Calculated properties

When SrSc2TiO6 (Imm2, No. 44) (keeping the BaSc2TiO6 lattice) is calculated with DFT-PBEsol (remark: without LO-TO splitting), the ω_max(Γ) is 710 cm^-1.
We ran DFT-PBEsol on B3Bi3N8 (P-6) and found that its V/N is 11.5 Å³ per atom.
When Au3Ag2Sn (C2/m, No. 12) is calculated with LAK (remark: doubtful), the DOS within ~0.2 eV of EF is 0.230 states/eV per atom.
We ran DFT (LDA) on Mg3ZnSe4 (P4/mmm) (remark: doubtful: the gap is so narrow that the bands may be inverted) and found that its effective mass of electrons is 0.24 m_e.
We ran WC on SrLaFe2O6 (P4/mmm, No. 123) (ferromagnetically ordered) and found that its calculated band gap Eg is 0.00 eV.
When TiNbCu2 (Pmm2) is calculated with DFT-PBE, the lattice parameter a is 2.733 Å, the lattice parameter b is 4.663 Å, the unit-cell parameter c is 4.685 Å, the ρ_calc is 7.450 g/cm^3, the mean nearest-neighbour distance is 2.700 Å and the minimum distance from Nb to its nearest neighbors is 2.703 Å.
We ran DFT-PBE on GaAlNSb (P3m1, No. 156) and found that its V/N is 19.6 Å³ per atom.
We ran DFT-PBEsol on LaPrCl6 (P-6) (+2.4% biaxial strain in the (0001) plane) and found that its highest spin magnetic moment among all atomic sites is 1.915 Bohr magnetons, its strain energy is 3.308 meV/atom and its average in-plane normal stress (+ tensile, − compressive) is 0.938 GPa.
When MgSiP2 (magnesium silicon diphosphide) (Pna2_1, No. 33) is calculated with DFT-PBEsol, the ρ_calc is 2.278 g/cm^3, the mean nearest-neighbour distance is 2.311 Å, the lattice parameter a is 6.548 Å, the lattice parameter b is 8.051 Å, the unit-cell parameter c is 6.324 Å and the average P-site bond length (2 nearest neighbors) is 2.250 Å. As measured, MgSiP2 (chalcopyrite, I-42d) has a density of 2.3 g/cm³ (298 K, X-ray).
We ran GW (G₀W₀@PBE) on marcasite-type iron diphosphide (biaxially strained by +1.5% in the (001) plane) and found that its calculated direct gap Eg,dir is 0.941 eV.
We ran DFT-PBE on Dy3Cr3B (Fdd2, No. 43) and found that its lattice parameter a is 13.64 Å, its lattice parameter b is 13.81 Å and its unit-cell parameter c is 11.13 Å.
We ran DFT-PBEsol on In3Li5O4 (Pm, No. 6) and found that its calculated direct gap Eg,dir is 0.825 eV.